Computed values

Cs$_{2}$PbCl$_{6}$ (110) on a Cs$_{2}$SnCl$_{6}$ (110) substrate, fit 2 / r²SCAN+rVV10 with HSE06 band edges / valence offset (film less substrate): -0.0726 eV / conduction offset (film less substrate): -1.57 eV
AuSn (10-11)/SnO$_{2}$ (110) stack / r²SCAN+rVV10 (remark: this method failed a lab check: work of separation) / work of separation: 1.36 J/m²
SrF$_{2}$ (110)/MgB$_{7}$ (001) stack, fit 2 / r²SCAN+rVV10 / work of separation: 0.859 J/m² / shortest distance across: 1.54 Å / interface dipole: -2.02 eV
V (110) on SrF$_{2}$ (111) (fluorite structure) / r²SCAN+rVV10 (remark: this method failed a lab check: a work of adhesion's change between two substrates) / work of separation: 0.700 J/m² / work of adhesion (at most twice the metal's surface energy): 0.695 J/m² / contact angle: 140 degrees
Pm-3n Nb3Ge(100) on Fm-3m CaO(100) / r²SCAN+rVV10 (remark: this method failed a lab check: work of separation) / work of separation: 1.38 J/m²
CaMnO$_{3}$ (001) on a CaF$_{2}$ (110) substrate / r²SCAN+rVV10 with HSE06 band edges / valence offset (film less substrate): 2.63 eV / conduction offset (film less substrate): -4.95 eV
SnS$_{2}$ (0001)/MgI$_{2}$ (0001) stack, fit 2 / r²SCAN+rVV10 / work of separation: 0.189 J/m² / shortest distance across: 3.71 Å / interface dipole: 0.0987 eV
NbC (100)/AuSn (10-11) stack / r²SCAN+rVV10 / shortest distance across: 2.15 Å